Within r²SCAN+rVV10, Zr(0001) deposited on Zr₂InN(0001) is found to have a work of separation W_sep of 3.95 J/m², a d_min (film–substrate) of 3.26 Å and a contact potential difference Φ(Zr) − Φ(Zr₂InN) of -0.209 eV. Within r²SCAN+rVV10, Fm-3m Al(111) on P-3m1 Ba5Nb4O15(0001) (remark: this method failed a lab check: work of separation) is found to have a work of separation W_sep of 0.895 J/m². Within r²SCAN+rVV10, PtS₂(0001) deposited on ZnO(101̄0) is found to have a work of separation W_sep of 0.544 J/m², a d_min (film–substrate) of 2.56 Å and an interfacial dipole shift of -0.516 eV. RbCaF₃(110) deposited on CuGaS₂(110) was studied in r²SCAN+rVV10, where its work of separation W_sep equals 0.716 J/m², its d_min (film–substrate) equals 1.87 Å and its interfacial dipole shift equals -0.539 eV. Within r²SCAN+rVV10, Fm-3m SrSe(100) on Fm-3m CaTe(100), fit 2 is found to have a work of separation W_sep of 0.325 J/m², a d_min (film–substrate) of 3.21 Å and an interfacial dipole shift of -0.385 eV. Within r²SCAN+rVV10, Mg(101̄0) deposited on YCu₅(101̄0) is found to have a work of separation W_sep of 2.15 J/m², a d_min (film–substrate) of 2.49 Å and a contact potential difference Φ(Mg) − Φ(YCu₅) of -0.682 eV. Na₄OI₂(001) deposited on cubic GaN(100) was studied in r²SCAN+rVV10, where its work of separation W_sep equals 0.738 J/m², its d_min (film–substrate) equals 2.42 Å and its interfacial dipole shift equals 1.10 eV. Within r²SCAN+rVV10, RbH(100) deposited on InSb(100) is found to have a work of separation W_sep of 0.500 J/m², a d_min (film–substrate) of 1.86 Å and an interfacial dipole shift of -2.53 eV. Li(110) deposited on Ti₃AlN(110), lattice match 4 was studied in r²SCAN+rVV10, where its work of separation W_sep equals 2.14 J/m², its d_min (film–substrate) equals 1.95 Å and its contact potential difference Φ(Li) − Φ(Ti₃AlN) equals -0.512 eV. Within r²SCAN+rVV10, AlInP₂(100) [zincblende (110)] deposited on Cu₂GeSe₃(010) is found to have a work of separation W_sep of 1.73 J/m², a d_min (film–substrate) of 2.22 Å and an interfacial dipole shift of -0.259 eV. Within r²SCAN+rVV10, Sc₂O₂S(0001) deposited on tetragonal HfO₂(101) is found to have a work of separation W_sep of 2.72 J/m², a d_min (film–substrate) of 2.00 Å and an interfacial dipole shift of -0.800 eV. IrO₂(100) deposited on Si(110) was studied in r²SCAN+rVV10 (remark: this method failed a lab check: work of separation), where its work of separation W_sep equals 4.08 J/m². Bi₂O₂Se(101) deposited on TlBiS₂(011̄2) was studied in r²SCAN+rVV10, where its work of separation W_sep equals 0.399 J/m², its d_min (film–substrate) equals 2.48 Å and its interfacial dipole shift equals -1.21 eV. Within r²SCAN+rVV10, Cs₂ZrCl₆(110) deposited on CuGaS₂(110) is found to have a work of separation W_sep of 0.284 J/m², a d_min (film–substrate) of 2.49 Å and an interfacial dipole shift of -0.983 eV. Within r²SCAN+rVV10, LaNbO₄(221̄) deposited on CaMg₂As₂(101̄1), lattice match 2 is found to have a work of separation W_sep of 0.926 J/m², a d_min (film–substrate) of 2.05 Å and an interfacial dipole shift of -0.285 eV. Within r²SCAN+rVV10, CdF₂(111) deposited on ZnO(0001)B, lattice match 2 is found to have a work of separation W_sep of 1.31 J/m² and a d_min (film–substrate) of 2.13 Å. Within r²SCAN+rVV10, LaCuO₃(112̄0) deposited on Cu(110), lattice match 4 is found to have a work of separation W_sep of 2.45 J/m², a d_min (film–substrate) of 1.88 Å and a contact potential difference Φ(LaCuO₃) − Φ(Cu) of 1.62 eV. Within r²SCAN+rVV10, CaF₂(110) deposited on Si₃Ge(112) [diamond structure (110)] is found to have a work of separation W_sep of 0.881 J/m², a d_min (film–substrate) of 1.78 Å and an interfacial dipole shift of -3.29 eV. Pnnm RuSb2(101) on Pa-3 MgTe2(110) was studied in r²SCAN+rVV10, where its work of separation W_sep equals 1.03 J/m², its d_min (film–substrate) equals 2.59 Å and its interfacial dipole shift equals 0.152 eV. tetragonal GeO₂(100) deposited on PrOI(001) was studied in r²SCAN+rVV10, where its work of separation W_sep equals 0.209 J/m², its d_min (film–substrate) equals 3.42 Å and its interfacial dipole shift equals 0.145 eV. VNi₃(101) deposited on BaWO₄(001), lattice match 3 was studied in r²SCAN+rVV10 (remark: this method failed a lab check: work of separation), where its work of separation W_sep equals 2.12 J/m². Within r²SCAN+rVV10, ScAl₃(100) deposited on TiN(100) is found to have a work of separation W_sep of 1.42 J/m², a d_min (film–substrate) of 2.12 Å and a contact potential difference Φ(ScAl₃) − Φ(TiN) of 0.895 eV. Within r²SCAN+rVV10, ZrSi₂(010) deposited on fcc Co(100) is found to have a work of separation W_sep of 5.29 J/m², a d_min (film–substrate) of 2.31 Å and a contact potential difference Φ(ZrSi₂) − Φ(Co) of -0.00110 eV. CaO(100) deposited on BaZrO₃(100) was studied in r²SCAN+rVV10, where its work of separation W_sep equals 0.951 J/m², its d_min (film–substrate) equals 2.24 Å and its interfacial dipole shift equals -1.05 eV. RbCl(100) deposited on MgCN₂(011̄2) was studied in r²SCAN+rVV10, where its work of separation W_sep equals 0.298 J/m², its d_min (film–substrate) equals 2.73 Å and its interfacial dipole shift equals -0.917 eV. Within r²SCAN+rVV10, Ti₂N(210) deposited on CuAl₂(101) is found to have a work of separation W_sep of 3.24 J/m², a d_min (film–substrate) of 2.03 Å and a contact potential difference Φ(Ti₂N) − Φ(CuAl₂) of -0.752 eV. Within r²SCAN+rVV10, MgCN₂(011̄2) deposited on Cu₂MgSiSe₄(110) is found to have a work of separation W_sep of 0.373 J/m², a d_min (film–substrate) of 2.13 Å and an interfacial dipole shift of -1.08 eV. Within r²SCAN+rVV10, Bi₂O₂Se(101) deposited on SnSe₂(0001) is found to have a work of separation W_sep of 0.310 J/m², a d_min (film–substrate) of 3.31 Å and an interfacial dipole shift of -0.863 eV. CuGaSe₂(110) deposited on SiC₂N₄(110) was studied in r²SCAN+rVV10, where its work of separation W_sep equals 0.406 J/m², its d_min (film–substrate) equals 1.92 Å and its interfacial dipole shift equals -0.394 eV. ZrSi(010) deposited on Pt₂Si₃(101̄0) was studied in r²SCAN+rVV10, where its work of separation W_sep equals 2.20 J/m², its d_min (film–substrate) equals 2.25 Å and its contact potential difference Φ(ZrSi) − Φ(Pt₂Si₃) equals -0.432 eV. R-3m Bi2GeTe4(0001) on Fd-3m Si(100), fit 4 was studied in r²SCAN+rVV10, where its work of separation W_sep equals 0.626 J/m², its d_min (film–substrate) equals 2.63 Å and its interfacial dipole shift equals -0.279 eV. Bi(011̄2) deposited on TiAlN₂(001) [rock salt (100)] was studied in r²SCAN+rVV10, where its work of separation W_sep equals 1.25 J/m², its d_min (film–substrate) equals 3.04 Å and its contact potential difference Φ(Bi) − Φ(TiAlN₂) equals 2.47 eV.